Simulation summary

With rev-vdW-DF2, we obtain for an adlayer of hfac on Al/Cu-terminated η2-CuAl(001) (axes b < c < a) (1.48 nm² cell, hfac: hexafluoroacetylacetonate) (remark: not checked against measurements; at best metastable in rev-vdW-DF2) a mean formation energy per adsorbate (0.7 per nm², against H2O(g), CH4(g), HF(g) and H2(g)) of 6.69 eV and a mean formation energy per adsorbate (2.0 per nm², against H2O(g), CH4(g), HF(g) and H2(g)) of 7.01 eV.
With RPBE//rev-vdW-DF2, we obtain for an acac overlayer on the (100) face of rhodium (1.82 nm² cell, acac: acetylacetonate) (remark: not checked against measurements) a mean formation energy per adsorbate (3.9 per nm², against CH4(g), H2O(g) and H2(g)) of 7.21 eV, a mean formation energy per adsorbate (4.4 per nm², against CH4(g), H2O(g) and H2(g)) of 7.48 eV and a mean formation energy per adsorbate (5.0 per nm², against CH4(g), H2O(g) and H2(g)) of 7.74 eV.